According to LAK on r2SCAN geometries, an O atom (bonded to 1 In, 1 Ga and 1 Zn; 2.83 Å from the defect) at an O vacancy holding one H (charge +1; as H on metal; the missing O was bonded to 2 Ga and 1 Zn; nearest metals Ga at 1.7 Å, Ga at 1.8 Å, Zn at 3.4 Å, Ga at 3.9 Å and In at 3.9 Å) in low-density amorphous structure of InGaZnO4 at 5.24 grams per cubic centimetre (remark: such values missed their lab check; a learned potential made the glass) has a quadrupole coupling C_Q of ¹⁷O of 4.91 MHz.

According to HSE06 on r2SCAN geometries, an O atom (bonded to 2 In and 2 Zn; 3.44 Å from the defect) at interstitial H (charge -1; as H on metal; nearest metals Ga at 1.6 Å, Zn at 2.0 Å, In at 2.7 Å, Zn at 3.0 Å and Zn at 3.3 Å) in amorphous In-Ga-Zn-O (In:Ga:Zn = 4:2:3) (remark: such values missed their lab check; a learned potential made the glass; usually not the lowest form at this charge; the sign means little, as η is near 1) has a quadrupole coupling C_Q of ¹⁷O of -2.24 MHz.

At the DFT-r2SCAN level, an O atom (bonded to 1 Ga and 3 Zn; to 1 Ga and 2 Zn without the defect; 3.22 Å from the defect) at an O vacancy holding two H (charge +2; as one H on metal and a hydroxyl; the missing O was bonded to 2 Ga and 2 Zn; nearest metals Ga at 1.8 Å, Zn at 2.6 Å, Zn at 2.9 Å, Ga at 3.0 Å and Zn at 3.1 Å) in a-GaZnO (Ga:Zn = 1:1) (remark: such values missed their lab check; a learned potential made the glass; the sign means little, as η is near 1) shows a quadrupole coupling C_Q of ¹⁷O of 2.86 MHz and a field-gradient asymmetry η of 0.98.

According to HSE06 on r2SCAN geometries, an O atom (bonded to 1 In and 2 Ga; 3.97 Å from the defect) at an O vacancy (charge +2; the missing O was bonded to 2 In, 1 Ga and 1 Zn; nearest metals In at 2.1 Å, Ga at 2.2 Å, Zn at 2.5 Å, Zn at 3.6 Å and In at 3.6 Å) in amorphous In-Ga-Zn-O (In:Ga:Zn = 1:3:2) (remark: such values missed their lab check; a learned potential made the glass) has a quadrupole coupling C_Q of ¹⁷O of 6.13 MHz.

At the LAK on r2SCAN geometries level, an O atom (bonded to 1 In and 3 Zn; 3.86 Å from the defect) at interstitial H (charge +1; as a hydroxyl; nearest metals Zn at 2.4 Å, In at 2.5 Å, In at 2.7 Å, Ga at 3.0 Å and In at 3.0 Å) in amorphous In-Ga-Zn oxide (In:Ga:Zn = 3:1:2) (remark: such values missed their lab check; a learned potential made the glass; the sign means little, as η is near 1) shows a quadrupole coupling C_Q of ¹⁷O of -2.44 MHz.

At the HSE06 on r2SCAN geometries level, an O atom (neighbours Ga at 1.81 Å (which has 4 O), Zn at 1.92 Å (4 O), In at 2.11 Å (5 O); 2.8 Å from the defect) at an O vacancy (charge 0; the missing O was bonded to 2 In, 1 Ga and 1 Zn; nearest metals Ga at 1.8 Å, In at 2.1 Å, In at 2.1 Å, Zn at 2.5 Å and Ga at 3.5 Å) in amorphous In-Ga-Zn-O (In:Ga:Zn = 5:1:3) (remark: such values missed their lab check; a learned potential made the glass) shows a quadrupole coupling C_Q of ¹⁷O of 4.60 MHz and a field-gradient asymmetry η of 0.24.

According to LAK on r2SCAN geometries, an O atom (bonded to 1 In and 3 Zn; to 1 In and 2 Zn without the defect; 3.19 Å from the defect) at interstitial H (charge -1; as a hydroxyl; nearest metals Zn at 2.3 Å, Zn at 2.5 Å, Zn at 2.6 Å, In at 2.9 Å and Zn at 2.9 Å) in amorphous In-Ga-Zn oxide (In:Ga:Zn = 1:1:2) (remark: such values missed their lab check; a learned potential made the glass; it may ionize in a larger cell; metals trap two of the electrons, and in HSE06 such forms are almost never as stable as charge +1; includes a lasting rearrangement of the glass) has a quadrupole coupling C_Q of ¹⁷O of -3.18 MHz.

At the r2SCAN with semicore states level, an O atom (bonded to 1 In, 1 Ga and 1 Zn at 1.79 to 2.05 Å) in amorphous In-Ga-Zn-O (In:Ga:Zn = 1:2:1) (melt-quench model no. 4, without defects) (remark: such values missed their lab check; a learned potential made the glass) shows a quadrupole coupling C_Q of ¹⁷O of 5.01 MHz.

According to DFT-r2SCAN, an O atom (bonded to 2 Ga and 1 Zn at 1.80 to 1.99 Å) in a-GaZnO (Ga:Zn = 2:1) (melt-quench model no. 2, without defects) (remark: such values missed their lab check; a learned potential made the glass) has a quadrupole coupling C_Q of ¹⁷O of 6.24 MHz and a field-gradient asymmetry η of 0.22.

According to r2SCAN with semicore states, an O atom (bonded to 4 In at 2.13 to 2.28 Å) (the higher in coupling of 2 such) in amorphous In-Ga-Zn-O (In:Ga:Zn = 4:1:1) (melt-quench model no. 2, without defects) (remark: such values missed their lab check; a learned potential made the glass) has a quadrupole coupling C_Q of ¹⁷O of 1.46 MHz.

According to HSE06 on r2SCAN geometries, an O atom (bonded to 1 In and 3 Zn; 3.25 Å from the defect) at an O vacancy (charge +2; the missing O was bonded to 3 In and 2 Zn; nearest metals In at 2.5 Å, In at 2.5 Å, Zn at 2.5 Å, In at 2.6 Å and Zn at 2.7 Å) in amorphous In-Zn oxide (In:Zn = 1:5) (remark: such values missed their lab check; a learned potential made the glass; the sign means little, as η is near 1) has a quadrupole coupling C_Q of ¹⁷O of 2.49 MHz.